DFT results

Q: What does PBEsol give for a neutral Si vacancy in Sc2ZnSiO6 (P21/c) (40-atom cell)?
A: The mean outward shift of the defect site's first shell of neighbours is 0.171 Å and the largest shift of a host atom is 0.277 Å.

Q: What does rev-vdW-DF2 give for Ag(Zn) in NiZnSn₂ (P-3m1) (biaxial ε∥ = -2% on (0001), 25% Ag)?
A: The density of states within about 0.4 eV of the Fermi level is 0.410 states/eV per atom.

Q: What does HSE06@PBE give for a (11-20)-oriented surface of CdZnSeTe (P3m1) (slab thickness = 6.4 Å)?
A: The electron affinity is 3.45 eV.

Task: estimate the PET-OMAD-S (machine-learned potential) result for C40 TaSi₂.
Answer: energy of formation -0.58 eV/atom
In experiments on it, the formation enthalpy is -119 kJ/mol (298 K).

Q: What does r2SCAN give for Va(As)[0] (next to 1 Ga and 3 In) in In₃GaP₂As₂ (P3m1) (32 atoms per supercell, pure elements as reference) (remark: doubtful: it includes the strain energy of another functional's geometry)?
A: The defect formation energy is 2.54 eV.

Q: What does PBE+D3(BJ) give for TiSnSe₄ (P2/m)?
A: The lattice constant a is 5.860 Å, the lattice constant b is 3.638 Å, the lattice constant c is 6.587 Å, the density is 5.704 g/cm³, the mean distance to the nearest neighbour is 2.595 Å and the β of the conventional cell is 90.23 °.

Task: estimate the PBEsol result for the (11-20) surface of MgS2 (R-3m) (3.9 Å film).
Answer: surface energy 0.53 J/m2

Task: estimate the PBEsol result for WNbO4 (Cmmm).
Answer: energy of formation -2.29 eV/atom